DFT results

Crystal	System	Theory	Remark	log10[uptake rate on W(110) / uptake rate on HfO2] at 150 °C	log10[uptake rate on W(110) / uptake rate on HfO2] at 250 °C	log10[uptake rate on W(110) / uptake rate on HfO2] at 350 °C
bare W(110) versus amorphous HfO2 with 6.7 OH per nm²	initial uptake of tetrakis(dimethylamido)hafnium after the inhibitor bis(dimethylamino)dimethylsilane (100 Pa; a layer with a one-molecule gap in each cell wherever it stays), precursor at 10 Pa	transition-state theory on r2SCAN+rVV10 (no better than guessing on published processes)	this method missed its lab check on sticking probabilities; first steps on ideal surfaces, not a film's selectivity; one patch of a glass that a learned potential made; this approach missed its lab check on selectivity; uptake on HfO2 may be too high; uptake on W(110) may be too high	0.0	0.0	0.0